Task: estimate the DFT (PBEsol) result for intergranular diffusion of Cu along the Σ9 (221)[1-10] symmetric tilt boundary in fcc Au (remark: the same calculation in r2SCAN missed its lab check; may depend on the cell's width).
Answer: activation energy in the easiest direction minus the bulk's -0.52 eV and activation energy in the easiest direction minus the bulk's, plus the segregation energy -0.52 eV

Q: What does r2SCAN+rVV10 give for charge-compensated Mg-doped HfO2, space group Pbcn (No. 60), 3.12% cation-site doping, 1.56% of O sites vacant (no applied stress, one SQS realization with cell contents Hf31MgO63) (remark: not checked against measurements)?
A: The shortest edge of the pseudocubic cell is 4.905 Å, the middle edge of the pseudocubic cell is 5.204 Å and the longest edge of the pseudocubic cell is 5.697 Å.

Q: What does DFT (PBEsol) give for Lu,Nb-codoped polar orthorhombic HfO2 (Pca2₁) with 3.12% Lu and 3.12% Nb on the cation sites (at zero stress, one Hf30LuNbO64 SQS realization, spatially uniform switching, roles of polar and spacer layers exchanged) (remark: the same calculation in r2SCAN+rVV10 missed its lab check; another path to the same state is lower; real films switch at far lower fields)?
A: The intrinsic coercive field from the path's steepest slope (forward) is 15.6 MV/cm and the intrinsic coercive field from the path's steepest slope (backward) is 15.8 MV/cm.

Task: estimate the r2SCAN+rVV10 result for H2S adsorbed on bare anatase TiO2(101) (coverage 0.86 per nm², intact).
Answer: net Bader charge on the adsorbate 0.08 e and vacuum level shift on adsorption -0.22 eV